Computed values

crystal & symmetry & system & method & density of electronic states g(E) within roughly 0.2 eV on either side of the Fermi level [states/eV per atom] \\
\hline
Cr3Si4 & I4/mmm & (110) surface, 10.7 Å film & DFT (LDA) & 0.551 \\